First-principles data

Task: estimate the r2SCAN+rVV10 result for the (110) surface of Cs2AgFeCl6 [Fm-3m] (10.7 Å film) (remark: not the ground state).
Answer: largest on-site spin moment 4.021 μ_B